{"formula": "trigonal BaMg2P2(0001)/tetragonal PbTiO3(100) stack", "xc": "r²SCAN+rVV10 with HSE06 band edges", "E_v(BaMg2P2) - E_v(PbTiO3) [eV]": 1.54, "E_c(BaMg2P2) - E_c(PbTiO3) [eV]": 0.44}
{"formula": "rhombohedral NaN3(01-12)/orthorhombic PbO(100) stack", "xc": "r²SCAN+rVV10 with HSE06 band edges", "E_v(NaN3) - E_v(PbO) [eV]": -0.84, "E_c(NaN3) - E_c(PbO) [eV]": 1.49}